Simulation summary

ZrTaMo₁₄ [Cmmm], neutral Heᵢ center, 32-atom cell by vdW-DF2 -> near-Fermi-level density of states (DOS, window half-width ≈ 0.4 eV) 0.605 states/eV per atom
Cr3Si-type V₃Pt, W(Pt) center, 1 in 8 by r²SCAN -> lattice constant a 4.790 Å, average bond length at the dopant site (12 nearest neighbors) 2.669 Å, volume change per atom 0.370 %
Ba₃TiFe₂O₉ [P-3m1], neutral V(Fe) center, 30-atom cell, from the pure elements by r²SCAN -> energy of formation 6.60 eV
(101)-oriented CoAuSn₄ surface [P4/mmm], 3.7 Å film by PBEsol -> surface energy per unit area 0.66 J m⁻²
TiRuRhAl [F-43m], Ga(Al) center, 1 in 8 by MACE-MPA-0 (machine-learned potential) -> substitution energy 0.59 eV
TaNi4P2 [P42/mnm], (001) surface, 5.2 Å film by HSE06 (remark: doubtful: it includes the strain energy of another functional's geometry) -> surface energy per unit area 2.14 J m⁻²
(010)-oriented FeCo₂B surface [Pnma], 16.3 Å film by PBEsol -> net spin moment 1.15 μB per atom
Co₂AuS₄ [I4₁/amd], neutral V(Au) center, 28-atom cell, from the pure elements by GAM (remark: doubtful: it includes the strain energy of another functional's geometry) -> energy of formation 0.24 eV
(100)-oriented V₁₀Mn surface [C2/m], 6.9 Å film by LDA -> vacuum work function 4.20 eV
La₂Ni₂SbP [P-6m2] by r²SCAN -> lattice constant a 4.212 Å, c-axis length 8.421 Å
NbSi₄C₅ [R3m], neutral Si(Nb) center, 40-atom cell, from the pure elements by BEEF-vdW (remark: doubtful: it includes the strain energy of another functional's geometry) -> energy of formation -0.70 eV
CaMgN12 [F222] by HLE16 (remark: doubtful) -> hole effective mass (harmonic mean over directions) 4.295 m₀